Simulation summary

TiZn13 in C2/m | r²SCAN | bare Drude plasma energy: 4.49 eV | lowest bare plasma energy over all polarisations: 3.95 eV | lowest plasmon energy: 12.99 eV | −ε1/ε2 at 633 nm: 0.30 | solar absorptance at zero transmittance: 30 % | visible light transmittance of a 10 nm film: 14 %
Sc3Sn4 in Cmcm | r²SCAN | bare Drude plasma energy: 2.88 eV | lowest bare plasma energy over all polarisations: 2.55 eV | lowest plasmon energy: 14.27 eV | solar absorptance at zero transmittance: 45 % | visible light transmittance of a 10 nm film: 24 % | width of the hyperbolic region: 0.00 eV
C2HfS2Zr3 in P3m1 | r²SCAN | bare Drude plasma energy: 3.26 eV | lowest bare plasma energy over all polarisations: 2.37 eV | lowest plasmon energy: 21.00 eV | −ε1/ε2 at 633 nm: 0.05 | solar absorptance at zero transmittance: 46 % | visible light transmittance of a 10 nm film: 40 %
Ag4EuIn8 in I4/mmm | r²SCAN | bare Drude plasma energy: 4.69 eV | lowest plasmon energy: 11.02 eV | −ε1/ε2 at 633 nm: 0.92 | solar absorptance at zero transmittance: 23 % | visible light transmittance of a 10 nm film: 16 % | width of the hyperbolic region: 0.00 eV
B2CHoRh2 in I4/mmm | r²SCAN | bare Drude plasma energy: 4.75 eV | lowest bare plasma energy over all polarisations: 4.41 eV | lowest plasmon energy: 14.77 eV | solar absorptance at zero transmittance: 45 % | visible light transmittance of a 10 nm film: 25 % | width of the hyperbolic region: 0.00 eV
CrMo3 in Cmmm | r²SCAN | bare Drude plasma energy: 5.18 eV | lowest bare plasma energy over all polarisations: 4.44 eV | lowest plasmon energy: 11.02 eV | −ε1/ε2 at 633 nm: 0.01 | solar absorptance at zero transmittance: 35 % | visible light transmittance of a 10 nm film: 14 %
Al10Cu2La in Fmmm | r²SCAN | bare Drude plasma energy: 6.04 eV | lowest bare plasma energy over all polarisations: 4.68 eV | lowest plasmon energy: 14.83 eV | −ε1/ε2 at 633 nm: 0.81 | solar absorptance at zero transmittance: 21 % | visible light transmittance of a 10 nm film: 13 %
BaMg9Au2 in I41/amd | r²SCAN | bare Drude plasma energy: 3.07 eV | lowest bare plasma energy over all polarisations: 2.16 eV | lowest plasmon energy: 9.60 eV | −ε1/ε2 at 633 nm: 0.88 | solar absorptance at zero transmittance: 27 % | visible light transmittance of a 10 nm film: 25 %
ScCoBC in P4/nmm | r²SCAN | bare Drude plasma energy: 2.82 eV | lowest bare plasma energy over all polarisations: 1.17 eV | lowest plasmon energy: 13.10 eV | solar absorptance at zero transmittance: 47 % | visible light transmittance of a 10 nm film: 28 % | width of the hyperbolic region: 0.00 eV
Hf5N4 in R-3m | r²SCAN | bare Drude plasma energy: 3.60 eV | lowest bare plasma energy over all polarisations: 3.49 eV | lowest plasmon energy: 18.96 eV | −ε1/ε2 at 633 nm: 1.0 | solar absorptance at zero transmittance: 31 % | visible light transmittance of a 10 nm film: 32 %
B2Ni6P in Immm | r²SCAN | bare Drude plasma energy: 3.57 eV | lowest bare plasma energy over all polarisations: 3.19 eV | lowest plasmon energy: 21.78 eV | −ε1/ε2 at 633 nm: 0.16 | solar absorptance at zero transmittance: 39 % | visible light transmittance of a 10 nm film: 27 %
Ca3Rh2Zn9 in Immm | r²SCAN | bare Drude plasma energy: 4.06 eV | lowest bare plasma energy over all polarisations: 2.98 eV | lowest plasmon energy: 12.94 eV | −ε1/ε2 at 633 nm: 0.76 | solar absorptance at zero transmittance: 30 % | visible light transmittance of a 10 nm film: 31 %
Sc4CuS2 in Cmcm | r²SCAN | bare Drude plasma energy: 2.29 eV | lowest bare plasma energy over all polarisations: 1.69 eV | lowest plasmon energy: 13.14 eV | −ε1/ε2 at 633 nm: 0.09 | solar absorptance at zero transmittance: 50 % | visible light transmittance of a 10 nm film: 43 %
Ga6IrMg2 in P-3m1 | r²SCAN | bare Drude plasma energy: 4.91 eV | lowest bare plasma energy over all polarisations: 4.26 eV | lowest plasmon energy: 14.90 eV | −ε1/ε2 at 633 nm: 0.28 | solar absorptance at zero transmittance: 35 % | visible light transmittance of a 10 nm film: 18 %
Ag8Ca3 in Im-3m | r²SCAN | bare Drude plasma energy: 3.72 eV | lowest plasmon energy: 8.38 eV | −ε1/ε2 at 633 nm: 1.7 | solar absorptance at zero transmittance: 22 % | visible light transmittance of a 10 nm film: 45 % | average interband ε₂ between 800 and 2500 nm: 48
GeMnNi in P-62m | r²SCAN | bare Drude plasma energy: 3.54 eV | lowest bare plasma energy over all polarisations: 3.41 eV | lowest plasmon energy: 17.99 eV | solar absorptance at zero transmittance: 46 % | visible light transmittance of a 10 nm film: 25 % | width of the hyperbolic region: 0.00 eV
CaGeSi in R-3m | r²SCAN | bare Drude plasma energy: 1.95 eV | lowest bare plasma energy over all polarisations: 1.68 eV | lowest plasmon energy: 0.64 eV | interband threshold energy Eib: 0.80 eV | width of the transparent window on the high-energy side of the plasmon: 0.16 eV | solar absorptance at zero transmittance: 60 %
ScNb4Ru5 in P4/mmm | r²SCAN | bare Drude plasma energy: 4.34 eV | lowest bare plasma energy over all polarisations: 2.82 eV | lowest plasmon energy: 11.14 eV | solar absorptance at zero transmittance: 40 % | visible light transmittance of a 10 nm film: 14 % | width of the hyperbolic region: 0.00 eV
BiSbY2 in I41/amd | r2SCAN+rVV10 | bare Drude plasma energy: 2.21 eV | lowest plasmon energy: 14.89 eV | solar absorptance at zero transmittance: 59 % | visible light transmittance of a 10 nm film: 34 % | width of the hyperbolic region: 0.00 eV | average interband ε₂ between 800 and 2500 nm: 8.5
MnCo2ZnC in P4/mmm | r²SCAN | bare Drude plasma energy: 4.21 eV | lowest bare plasma energy over all polarisations: 3.30 eV | lowest plasmon energy: 16.50 eV | solar absorptance at zero transmittance: 47 % | visible light transmittance of a 10 nm film: 27 % | width of the hyperbolic region: 0.00 eV
B2Ir2LaN2Y in P4mm | r²SCAN | bare Drude plasma energy: 2.96 eV | lowest bare plasma energy over all polarisations: 2.85 eV | lowest plasmon energy: 17.08 eV | solar absorptance at zero transmittance: 57 % | visible light transmittance of a 10 nm film: 45 % | width of the hyperbolic region: 0.00 eV
CaAl6 in P4/nbm | r²SCAN | bare Drude plasma energy: 5.07 eV | lowest bare plasma energy over all polarisations: 3.07 eV | lowest plasmon energy: 13.97 eV | −ε1/ε2 at 633 nm: 0.10 | solar absorptance at zero transmittance: 29 % | visible light transmittance of a 10 nm film: 11 %
AuPd4Y in F-43m | r²SCAN | bare Drude plasma energy: 4.70 eV | lowest plasmon energy: 9.30 eV | −ε1/ε2 at 633 nm: 0.18 | solar absorptance at zero transmittance: 38 % | visible light transmittance of a 10 nm film: 22 % | average interband ε₂ between 800 and 2500 nm: 36
Pt2ScY2 in P4/mbm | r²SCAN | bare Drude plasma energy: 2.56 eV | lowest bare plasma energy over all polarisations: 2.33 eV | lowest plasmon energy: 12.90 eV | −ε1/ε2 at 633 nm: 0.29 | solar absorptance at zero transmittance: 41 % | visible light transmittance of a 10 nm film: 30 %
Ag6ScZr in C2/m | r²SCAN | bare Drude plasma energy: 3.89 eV | lowest bare plasma energy over all polarisations: 2.93 eV | lowest plasmon energy: 9.80 eV | −ε1/ε2 at 633 nm: 0.17 | solar absorptance at zero transmittance: 43 % | visible light transmittance of a 10 nm film: 39 %
Ba2GeSiZn2 in P4mm | r²SCAN | bare Drude plasma energy: 2.40 eV | lowest bare plasma energy over all polarisations: 0.62 eV | lowest plasmon energy: 11.31 eV | solar absorptance at zero transmittance: 53 % | visible light transmittance of a 10 nm film: 18 % | width of the hyperbolic region: 0.14 eV
AgRh3Sb4Sr2 in P-4m2 | r²SCAN | bare Drude plasma energy: 4.22 eV | lowest bare plasma energy over all polarisations: 3.16 eV | lowest plasmon energy: 14.15 eV | −ε1/ε2 at 633 nm: 0.55 | solar absorptance at zero transmittance: 43 % | visible light transmittance of a 10 nm film: 50 %
MoNi6Sb in Pmm2 | r²SCAN | bare Drude plasma energy: 3.18 eV | lowest bare plasma energy over all polarisations: 2.59 eV | lowest plasmon energy: 14.84 eV | −ε1/ε2 at 633 nm: 0.10 | solar absorptance at zero transmittance: 36 % | visible light transmittance of a 10 nm film: 13 %
Mg3Rh3Sc in Cmmm | r²SCAN | bare Drude plasma energy: 4.73 eV | lowest bare plasma energy over all polarisations: 4.64 eV | −ε1/ε2 at 633 nm: 0.07 | solar absorptance at zero transmittance: 43 % | visible light transmittance of a 10 nm film: 29 % | width of the hyperbolic region: 0.00 eV
A7 phosphorus in R-3m | r2SCAN+rVV10 | bare Drude plasma energy: 3.48 eV | lowest bare plasma energy over all polarisations: 2.87 eV | solar absorptance at zero transmittance: 38 % | visible light transmittance of a 10 nm film: 12 % | width of the hyperbolic region: 0.00 eV | average interband ε₂ between 800 and 2500 nm: 42
Al4Sc3Ti in P4/mmm | r²SCAN | bare Drude plasma energy: 2.93 eV | lowest bare plasma energy over all polarisations: 2.77 eV | lowest plasmon energy: 14.98 eV | solar absorptance at zero transmittance: 44 % | visible light transmittance of a 10 nm film: 18 % | width of the hyperbolic region: 0.00 eV
GaNNbTi in P-6m2 | r²SCAN | bare Drude plasma energy: 4.26 eV | lowest bare plasma energy over all polarisations: 2.62 eV | lowest plasmon energy: 16.31 eV | solar absorptance at zero transmittance: 44 % | visible light transmittance of a 10 nm film: 18 % | width of the hyperbolic region: 0.00 eV